Relaxed structures from a DFT study of CoAl (Pm-3m); in shear on (112) along [-1-11]

They can include metastable forms, forms that only their symmetry keeps from distorting, and reference structures, such as a clean host or a free molecule. Many lattices were held, and may come from another functional.

The crystal (CoAl), relaxed in r2SCAN with its shear strain held at 1.4% and its other strains free:
{"group": "C2/m", "cell": {"a": 3.963, "b": 3.983, "c": 2.841, "beta": 90.18}, "sites": [["Al", "2d", 0, 0.5, 0.5], ["Co", "2a", 0, 0, 0]]}

The crystal (CoAl), relaxed in r2SCAN with its shear strain held at 3.5% and its other strains free:
{"group": "C2/m", "cell": {"a": 3.928, "b": 3.973, "c": 2.876, "beta": 90.39}, "sites": [["Al", "2d", 0, 0.5, 0.5], ["Co", "2a", 0, 0, 0]]}

The crystal (CoAl), relaxed in r2SCAN with its shear strain held at 7% and its other strains free:
{"group": "C2/m", "cell": {"a": 3.873, "b": 3.956, "c": 2.936, "beta": 90.6}, "sites": [["Al", "2d", 0, 0.5, 0.5], ["Co", "2a", 0, 0, 0]]}

The crystal (CoAl), relaxed in r2SCAN with its shear strain held at 10.5% and its other strains free:
{"group": "C2/m", "cell": {"a": 3.819, "b": 3.939, "c": 2.999, "beta": 90.71}, "sites": [["Al", "2d", 0, 0.5, 0.5], ["Co", "2a", 0, 0, 0]]}

The crystal (CoAl), relaxed in r2SCAN with its shear strain held at 14% and its other strains free:
{"group": "C2/m", "cell": {"a": 3.768, "b": 3.922, "c": 3.064, "beta": 90.73}, "sites": [["Al", "2d", 0, 0.5, 0.5], ["Co", "2a", 0, 0, 0]]}

The crystal (CoAl), relaxed in r2SCAN with its shear strain held at 17.5% and its other strains free:
{"group": "C2/m", "cell": {"a": 3.717, "b": 3.908, "c": 3.129, "beta": 90.69}, "sites": [["Al", "2d", 0, 0.5, 0.5], ["Co", "2a", 0, 0, 0]]}

The crystal (CoAl), relaxed in r2SCAN with its shear strain held at 21% and its other strains free:
{"group": "C2/m", "cell": {"a": 3.665, "b": 3.898, "c": 3.194, "beta": 90.6}, "sites": [["Al", "2d", 0, 0.5, 0.5], ["Co", "2a", 0, 0, 0]]}

The crystal (CoAl), relaxed in r2SCAN with its shear strain held at 24.5% and its other strains free:
{"group": "C2/m", "cell": {"a": 3.615, "b": 3.89, "c": 3.259, "beta": 90.47}, "sites": [["Al", "2d", 0, 0.5, 0.5], ["Co", "2a", 0, 0, 0]]}

The crystal (CoAl), relaxed in r2SCAN with its shear strain held at 31.5% and its other strains free:
{"group": "C2/m", "cell": {"a": 3.51, "b": 3.884, "c": 3.385, "beta": 90.17}, "sites": [["Al", "2d", 0, 0.5, 0.5], ["Co", "2a", 0, 0, 0]]}

The crystal (CoAl), relaxed in r2SCAN with its shear strain held at 35% and its other strains free:
{"group": "Cmmm", "cell": {"a": 3.45, "b": 3.9, "c": 3.441}, "sites": [["Al", "2c", 0, 0.5, 0.5], ["Co", "2a", 0, 0, 0]]}

The crystal (CoAl), relaxed in r2SCAN with its shear strain held at 28% and its other strains free:
{"group": "C2/m", "cell": {"a": 3.565, "b": 3.882, "c": 3.324, "beta": 90.32}, "sites": [["Al", "2d", 0, 0.5, 0.5], ["Co", "2a", 0, 0, 0]]}

The crystal (CoAl), relaxed in PBEsol with its shear strain held at 1.4% and its other strains free:
{"group": "C2/m", "cell": {"a": 3.97, "b": 3.986, "c": 2.847, "beta": 90.15}, "sites": [["Al", "2d", 0, 0.5, 0.5], ["Co", "2a", 0, 0, 0]]}

The crystal (CoAl), relaxed in PBEsol with its shear strain held at 3.5% and its other strains free:
{"group": "C2/m", "cell": {"a": 3.936, "b": 3.974, "c": 2.882, "beta": 90.32}, "sites": [["Al", "2d", 0, 0.5, 0.5], ["Co", "2a", 0, 0, 0]]}

The crystal (CoAl), relaxed in PBEsol with its shear strain held at 7% and its other strains free:
{"group": "C2/m", "cell": {"a": 3.882, "b": 3.953, "c": 2.944, "beta": 90.51}, "sites": [["Al", "2d", 0, 0.5, 0.5], ["Co", "2a", 0, 0, 0]]}

The crystal (CoAl), relaxed in PBEsol with its shear strain held at 10.5% and its other strains free:
{"group": "C2/m", "cell": {"a": 3.83, "b": 3.933, "c": 3.008, "beta": 90.61}, "sites": [["Al", "2d", 0, 0.5, 0.5], ["Co", "2a", 0, 0, 0]]}

The crystal (CoAl), relaxed in PBEsol with its shear strain held at 14% and its other strains free:
{"group": "C2/m", "cell": {"a": 3.778, "b": 3.916, "c": 3.073, "beta": 90.64}, "sites": [["Al", "2d", 0, 0.5, 0.5], ["Co", "2a", 0, 0, 0]]}

The crystal (CoAl), relaxed in PBEsol with its shear strain held at 17.5% and its other strains free:
{"group": "C2/m", "cell": {"a": 3.728, "b": 3.899, "c": 3.139, "beta": 90.6}, "sites": [["Al", "2d", 0, 0.5, 0.5], ["Co", "2a", 0, 0, 0]]}

The crystal (CoAl), relaxed in PBEsol with its shear strain held at 21% and its other strains free:
{"group": "C2/m", "cell": {"a": 3.682, "b": 3.879, "c": 3.207, "beta": 90.51}, "sites": [["Al", "2d", 0, 0.5, 0.5], ["Co", "2a", 0, 0, 0]]}

The crystal (CoAl), relaxed in PBEsol with its shear strain held at 24.5% and its other strains free:
{"group": "C2/m", "cell": {"a": 3.634, "b": 3.864, "c": 3.274, "beta": 90.43}, "sites": [["Al", "2d", 0, 0.5, 0.5], ["Co", "2a", 0, 0, 0]]}

The crystal (CoAl), relaxed in PBEsol with its shear strain held at 28% and its other strains free:
{"group": "C2/m", "cell": {"a": 3.584, "b": 3.856, "c": 3.339, "beta": 90.3}, "sites": [["Al", "2d", 0, 0.5, 0.5], ["Co", "2a", 0, 0, 0]]}

The crystal (CoAl), relaxed in PBEsol with its shear strain held at 31.5% and its other strains free:
{"group": "C2/m", "cell": {"a": 3.53, "b": 3.857, "c": 3.4, "beta": 90.17}, "sites": [["Al", "2d", 0, 0.5, 0.5], ["Co", "2a", 0, 0, 0]]}

The crystal (CoAl), relaxed in PBEsol with its shear strain held at 35% and its other strains free:
{"group": "Cmmm", "cell": {"a": 3.469, "b": 3.873, "c": 3.456}, "sites": [["Al", "2c", 0, 0.5, 0.5], ["Co", "2a", 0, 0, 0]]}

The crystal (CoAl), relaxed in PBEsol with its shear strain held at 42% and its other strains free:
{"group": "C2/m", "cell": {"a": 3.336, "b": 3.933, "c": 3.558, "beta": 90.29}, "sites": [["Al", "2d", 0, 0.5, 0.5], ["Co", "2a", 0, 0, 0]]}

The crystal (CoAl), relaxed in PBEsol with its shear strain held at 45.5% and its other strains free:
{"group": "C2/m", "cell": {"a": 3.264, "b": 3.978, "c": 3.605, "beta": 90.41}, "sites": [["Al", "2d", 0, 0.5, 0.5], ["Co", "2a", 0, 0, 0]]}

The crystal (CoAl), relaxed in PBEsol with its shear strain held at 38.5% and its other strains free:
{"group": "C2/m", "cell": {"a": 3.405, "b": 3.898, "c": 3.509, "beta": 90.14}, "sites": [["Al", "2d", 0, 0.5, 0.5], ["Co", "2a", 0, 0, 0]]}

The crystal (CoAl), relaxed in RPBE with its shear strain held at 1.4% and its other strains free:
{"group": "C2/m", "cell": {"a": 4.039, "b": 4.055, "c": 2.896, "beta": 90.15}, "sites": [["Al", "2d", 0, 0.5, 0.5], ["Co", "2a", 0, 0, 0]]}

The crystal (CoAl), relaxed in RPBE with its shear strain held at 3.5% and its other strains free:
{"group": "C2/m", "cell": {"a": 4.005, "b": 4.042, "c": 2.933, "beta": 90.32}, "sites": [["Al", "2d", 0, 0.5, 0.5], ["Co", "2a", 0, 0, 0]]}

The crystal (CoAl), relaxed in RPBE with its shear strain held at 7% and its other strains free:
{"group": "C2/m", "cell": {"a": 3.95, "b": 4.021, "c": 2.996, "beta": 90.5}, "sites": [["Al", "2d", 0, 0.5, 0.5], ["Co", "2a", 0, 0, 0]]}

The crystal (CoAl), relaxed in RPBE with its shear strain held at 10.5% and its other strains free:
{"group": "C2/m", "cell": {"a": 3.897, "b": 4.0, "c": 3.062, "beta": 90.6}, "sites": [["Al", "2d", 0, 0.5, 0.5], ["Co", "2a", 0, 0, 0]]}

The crystal (CoAl), relaxed in RPBE with its shear strain held at 14% and its other strains free:
{"group": "C2/m", "cell": {"a": 3.845, "b": 3.982, "c": 3.127, "beta": 90.64}, "sites": [["Al", "2d", 0, 0.5, 0.5], ["Co", "2a", 0, 0, 0]]}

The crystal (CoAl), relaxed in RPBE with its shear strain held at 17.5% and its other strains free:
{"group": "C2/m", "cell": {"a": 3.794, "b": 3.966, "c": 3.194, "beta": 90.6}, "sites": [["Al", "2d", 0, 0.5, 0.5], ["Co", "2a", 0, 0, 0]]}

The crystal (CoAl), relaxed in RPBE with its shear strain held at 21% and its other strains free:
{"group": "C2/m", "cell": {"a": 3.746, "b": 3.947, "c": 3.263, "beta": 90.52}, "sites": [["Al", "2d", 0, 0.5, 0.5], ["Co", "2a", 0, 0, 0]]}

The crystal (CoAl), relaxed in RPBE with its shear strain held at 24.5% and its other strains free:
{"group": "C2/m", "cell": {"a": 3.699, "b": 3.93, "c": 3.332, "beta": 90.42}, "sites": [["Al", "2d", 0, 0.5, 0.5], ["Co", "2a", 0, 0, 0]]}

The crystal (CoAl), relaxed in RPBE with its shear strain held at 28% and its other strains free:
{"group": "C2/m", "cell": {"a": 3.648, "b": 3.922, "c": 3.398, "beta": 90.31}, "sites": [["Al", "2d", 0, 0.5, 0.5], ["Co", "2a", 0, 0, 0]]}

The crystal (CoAl), relaxed in RPBE with its shear strain held at 31.5% and its other strains free:
{"group": "C2/m", "cell": {"a": 3.594, "b": 3.923, "c": 3.461, "beta": 90.17}, "sites": [["Al", "2d", 0, 0.5, 0.5], ["Co", "2a", 0, 0, 0]]}

The crystal (CoAl), relaxed in RPBE with its shear strain held at 38.5% and its other strains free:
{"group": "C2/m", "cell": {"a": 3.467, "b": 3.963, "c": 3.572, "beta": 90.15}, "sites": [["Al", "2d", 0, 0.5, 0.5], ["Co", "2a", 0, 0, 0]]}

The crystal (CoAl), relaxed in RPBE with its shear strain held at 42% and its other strains free:
{"group": "C2/m", "cell": {"a": 3.399, "b": 3.997, "c": 3.624, "beta": 90.28}, "sites": [["Al", "2d", 0, 0.5, 0.5], ["Co", "2a", 0, 0, 0]]}

The crystal (CoAl), relaxed in RPBE with its shear strain held at 45.5% and its other strains free:
{"group": "C2/m", "cell": {"a": 3.324, "b": 4.045, "c": 3.67, "beta": 90.42}, "sites": [["Al", "2d", 0, 0.5, 0.5], ["Co", "2a", 0, 0, 0]]}

The crystal (CoAl), relaxed in RPBE with its shear strain held at 35% and its other strains free:
{"group": "C2/m", "cell": {"a": 3.533, "b": 3.938, "c": 3.519, "beta": 90.02}, "sites": [["Al", "2d", 0, 0.5, 0.5], ["Co", "2a", 0, 0, 0]]}
